First-principles data

r2SCAN shifted to the HSE06 gap predicts that Zr2O9As2 in Cmce has a refractive index at 589 nm (along a) of 1.75, a refractive index at 589 nm (along b) of 1.91 and a refractive index at 589 nm (along c) of 1.85. HSE06 gives Sr2NiHfO6 in Fm-3m a calculated least direct gap of 2.31 eV and a calculated band gap with spin-orbit coupling of 2.31 eV. r2SCAN gives Pd2IrLa4 in C2/m a nearest neighbours (La–Ir) of 2.86 Å and a nearest neighbours (La–Pd) of 3.03 Å. r2SCAN+U gives Fe2Cu4Y2Sr4O15 in Fmmm an electrons per atom (filled shells, Y 4d) of 1.2, a band centre from the valence band top (filled shells, Y 4d) of -3.33 eV, an electrons per atom (filled shells, Cu 3d) of 9.2, a band centre from the valence band top (filled shells, Cu 3d) of -3.75 eV, an electrons per atom (filled shells, Fe 3d) of 5.7 and a band centre from the valence band top (filled shells, Fe 3d) of -5.68 eV. r2SCAN gives Nb2Ba4O9 in P-3m1 a mean Bader charge (Ba) of 1.59 e, a mean Bader charge (Nb) of 2.79 e and a mean Bader charge (O) of -1.32 e. r2SCAN predicts that Ni5HoSi3 in Pnma has a volume of 12.7 Å³/atom. r2SCAN predicts that Ir2RuNi in P4/mmm has a permittivity at 633 nm (ε1) of -25 and a permittivity at 633 nm (ε2) of 38. r2SCAN+U shifted to the HSE06 gap predicts that VCaBaF6 in P-31c has a refractive index at 589 nm (across c) of 1.47 and a refractive index at 589 nm (along c) of 1.46. r2SCAN+rVV10 predicts that C5H10Cl3MoO2 in P-1 has a hole mass (along b) of 5.3 m_e. r2SCAN predicts that Pt12HfMg3 in P4/mmm has a volume of 15.4 Å³/atom. HSE06 predicts that TiInCoTe3 in P2_1/m has a calculated band gap of 0.28 eV. r2SCAN gives NbTiSc2Ge2 in P-4m2 a shear modulus of 54.0 GPa, a Young's modulus of 140 GPa, a Poisson ratio of 0.29, a density of 5.56 g/cm³, a hydrostatic bulk modulus of 112 GPa and a universal anisotropy index of 2.3. r2SCAN+rVV10 predicts that AlLa3Se2 in Immm has a plasma frequency of 2.33 eV, a rms Fermi velocity of 4.25 ×10⁵ m/s, a resistivity times mean free path of 40.8 ×10⁻¹⁶ Ω m², a lowest plasma frequency of 2.08 eV, a highest plasma frequency of 2.44 eV and a resistivity times mean free path along best axis of 33.4 ×10⁻¹⁶ Ω m². r2SCAN predicts that RbEuSe2O8 in C2/m has an electrons per atom (filled shells, Se 4p) of 1.4, a band centre from the valence band top (filled shells, Se 4p) of -5.29 eV, an electrons per atom (filled shells, O 2p) of 4.8 and a band centre from the valence band top (filled shells, O 2p) of -2.15 eV. r2SCAN gives Ta5Tc3 in P4/mmm a states at the Fermi level per eV per atom of its element (Ta 5d) of 0.25 and a states at the Fermi level per eV per atom of its element (Tc 4d) of 0.16. r2SCAN predicts that AlZnCuMg3Y3 in P-6 has an elastic constant (C11) of 99.4 GPa, an elastic constant (C12) of 29.1 GPa, an elastic constant (C13) of 55.3 GPa, an elastic constant (C33) of 71.0 GPa and an elastic constant (C44) of 61.3 GPa.